Computed values

According to DFT (PBEsol), Zr2AlN [P6_3/mmc, hexagonal] has a total magnetic moment per atom of 0.0 Bohr magnetons per atom. According to DFT (r2SCAN), Ba5OS4 [I4, tetragonal] has a total magnetic moment per atom of 0.0 Bohr magnetons per atom. At the DFT (r2SCAN) level, the (10-2) face of Sb3AsTe6 [P2_1/m, monoclinic] shows a work function of 4.6 eV. At the DFT (r2SCAN) level, FeSc24Se23S24 [P1, triclinic] shows an atomic volume of 21 Å3/atom. At the r2SCAN+rVV10 level, CsBiZnTe3 [Cmcm, orthorhombic] shows a total magnetic moment per atom of 0.0 Bohr magnetons per atom. According to a search for surface states (r2SCAN+rVV10), rock-salt CaTe [Fm-3m, cubic] has a calculated energy depth to which empty surface states extend into the bandgap of 0.00 eV, a calculated in-gap extent of occupied surface states above the bulk VBM of 0.00 eV and a calculated part of the energy gap E_g taken up by surface states of 0.00 eV. According to DFT (LDA), the (101) face of gamma-Nb4N3 [I4/mmm, tetragonal] has an E_surf of 2.9 J m⁻². At the DFT (r2SCAN) level, Zr10In3Bi3 [P-62m] shows a formation energy of -0.4 eV/atom. According to DFT (r2SCAN), Sr2Zr3O8 [C2/m, monoclinic] has a formation energy of -3.6 eV/atom. According to DFT (PBEsol), the (111) face of Hf2TiSi2 [P4/mbm, tetragonal] has an E_surf of 2.4 J m⁻². According to derived from HSE06, and from the study of self-trapping (r2SCAN, with the carrier's self-interaction removed), with any spin-orbit correction, MgScAlO4 [R3m] has a calculated bandgap with any SOC correction, minus the depth of the hole polaron level of 3.93 eV. According to DFT (r2SCAN), BaS3 [P-42_1m, tetragonal] has a crystallographic density D_x of 3.85 g cm⁻³, a signed distance to the hull of all other phases (positive above) of -28 meV/atom and an atomization energy per atom of 4.01 eV/atom. In the lab, it shows a density of 3.94 g/cm³. According to r2SCAN+rVV10, CuP2 [P2_1/c, monoclinic] has a total magnetic moment per atom of 0.0 Bohr magnetons per atom. At the evGW0 from r2SCAN level, tetragonal SiS2 [I-42d] shows a minimum direct band gap (evGW0) of 4.97 eV. According to DFT (r2SCAN), GdNi2Al [Pmma, orthorhombic] has a bulk modulus B_0 of 100 GPa. At the DFT (r2SCAN) level, the (151) face of Nb5B6 [Cmmm, orthorhombic] shows an E_surf of 3.1 J m⁻². At the RPBE level, the (110) face of Fe2Ni5Ga [Fmmm, orthorhombic] shows an E_ad of H using RPBE of -0.49 eV, an energy of adsorption of OH (GGA-RPBE) of -0.21 eV and a DFT-RPBE adsorption energy of atomic hydrogen minus that of OH of -0.29 eV. At the r2SCAN+rVV10 level, the (001) face of Sn15SiH64 [P1, triclinic] (remark: perhaps lowered by a distortion) shows an E_surf of 0.1 J m⁻². According to DFT (r2SCAN), InWO4 [Cmmm, orthorhombic] has a bulk modulus B_0 of 214 GPa. According to DFT (r2SCAN), the (011) face of Li2ZnSnS4 [Pc, monoclinic] has an E_surf of 0.4 J m⁻². According to DFT (r2SCAN), SrSnGeO5 [P-1, triclinic] has an ionisation energy of a hydrogen-like donor of 56.1 meV, an effective donor Bohr radius a_D of 12.0 Å and a static dielectric constant for point-charge screening of 10.9. At the derived from HSE06, and from the study of doping limits (r2SCAN+rVV10, against HSE06's band edges) level, Li2TeS3 [P2_1/c, monoclinic] shows an energy difference between the n-type and p-type doping limits of 1.47 eV. According to r2SCAN+rVV10, Co2CuSnGe [P-6m2, hexagonal] has an atomic volume of 14 Å3/atom. At the DFT (r2SCAN) level, the (201) face of Y4Se3S [Cmmm, orthorhombic] shows an E_surf of 0.6 J m⁻².